Simulation summary

r2SCAN+rVV10 gives ordered Cs0.5Rb0.5InI3 [Fm-3m] a volumetric mass density of 4.58 g/cm3, a formation energy with respect to competing phases of 43 meV per atom, an E_coh per atom of 2.60 eV/atom and a D(EF) of 0.22 per eV per atom.
PBE predicts that Hf2Cr3Fe [R-3m] (no spin) has a volumetric mass density of 10.83 g/cm3, an E_coh per atom of 5.15 eV/atom and a D(EF) of 1.06 per eV per atom.
r2SCAN+U gives Fe3SiO5 [P-31m] a volumetric mass density of 3.93 g/cm3 and a formation energy with respect to competing phases of 176 meV per atom.
r2SCAN predicts that NaYO2 [C2/c] has a volumetric mass density of 4.40 g/cm3, a formation energy with respect to competing phases of -124 meV per atom and an E_coh per atom of 5.77 eV/atom.
PBE predicts that NaScSe2 [R-3m] has a volumetric mass density of 4.00 g/cm3, a formation energy with respect to competing phases of -115 meV per atom and an E_coh per atom of 4.20 eV/atom.
r2SCAN gives CsTmZnSe3 [Cmcm] a volumetric mass density of 5.60 g/cm3 and a formation energy with respect to competing phases of -37 meV per atom. Experiment gives it a density of 5.711 g/cm³ (orthorhombic, 153 K, calculated from lattice parameters).
r2SCAN+rVV10 predicts that Li4ScMgBi3 [R3m] has a volumetric mass density of 5.92 g/cm3, a formation energy with respect to competing phases of 24 meV per atom and an E_coh per atom of 2.86 eV/atom.
r2SCAN+U predicts that NaPb2FeO6 [Pm] has a volumetric mass density of 7.25 g/cm3 and a formation energy with respect to competing phases of 56 meV per atom.
r2SCAN gives KEuO2 [R-3m] a volumetric mass density of 5.49 g/cm3, a formation energy with respect to competing phases of -162 meV per atom and an E_coh per atom of 4.74 eV/atom. Experimentally, KEuO2 (R-3m) has a density of 5.47 g/cm³ (α-NaFeO2 type, powder, directly measured, not X-ray density).
r2SCAN gives Y4RuCd [F-43m] a volumetric mass density of 5.99 g/cm3, a formation energy with respect to competing phases of 1 meV per atom, an E_coh per atom of 4.30 eV/atom and a D(EF) of 0.85 per eV per atom.
PBE predicts that HoTa3WC5 [P63mc] has a volumetric mass density of 13.50 g/cm3, a formation energy with respect to competing phases of 75 meV per atom and a D(EF) of 0.26 per eV per atom.
r2SCAN gives MnNiAs [F-43m] a volumetric mass density of 7.10 g/cm3, an E_coh per atom of 4.00 eV/atom and a D(EF) of 0.29 per eV per atom.